Computed values

LaSc₂S₃ in No. 71 by WC (remark: doubtful: it includes the strain energy of another functional's geometry) -> energy relative to the composition-weighted average of LaS and ScS in their Fm3̄m forms 83.88 meV/atom